First-principles data

1. the aqueous cleavage of the Si-C bond of Si(OH)3-CH3 (a cluster model of a low-k organosilicate) by water, 6 further explicit waters, in pure water, dissociative path: LC-ωPBE-D3(BJ)/SMD//B3LYP-D4 (remark: this method missed its lab check; the change with temperature is unreliable) log10 of the Eyring rate constant per bond (s⁻¹) in pure water at 80 °C -17.6, log10 of the Eyring rate constant per bond (s⁻¹) in pure water at 160 °C -13.7
2. Cl diffusion along the Σ13 (431)[-111] symmetric tilt grain boundary in fcc Cu: GGA-PBEsol (remark: the same calculation in r2SCAN missed its lab check) E(substitutional Cl) − E(most stable Cl state there) 0.00 eV, substitutional chlorine–copper vacancy pair energy relative to the most stable chlorine state there 0.10 eV, energy difference between the Cl interstitial or interstitialcy and the most stable state of Cl there 0.14 eV
3. amorphous Ga-Zn oxide (Ga:Zn = 1:5), O atom (bonded to 1 Ga and 3 Zn at 1.90 to 2.18 Å), defect-free, quenched sample 7: LAK on r2SCAN geometries (remark: such values missed their lab check; a learned potential made the glass) C_Q(¹⁷O) -3.97 MHz
4. NbAl3 (niobium trialuminide) in I4/mmm, tetragonal, P trapped at a vacancy of Al, most stable of the nonequivalent Al vacancy sites: RPBE on rescaled r2SCAN geometries (remark: not checked against measurements; includes the vacancy's move to another kind of site) common logarithm of the vacancy content per matrix atom that puts half of the P in P–vacancy complexes at 100 °C -70.6, common logarithm of the vacancy content per matrix atom that puts half of the P in P–vacancy complexes at 400 °C -39.4, common logarithm of the vacancy content per matrix atom that puts half of the P in P–vacancy complexes at 800 °C -24.9